{"formula": "4H-silicon carbide", "case": "B_Si–C_Si complex, 4H polytype, +1 charge state, Si site with 4 C neighbors at 1.88–1.89 Å", "xc": "r²SCAN", "remark": "such values missed their lab check; the frozen core may make Si's shifts 10 to 20% too large", "initial-state Si 2p binding-energy shift from the perfect crystal (one atom 4.4 Å from the defect's centre) [eV]": 0.36}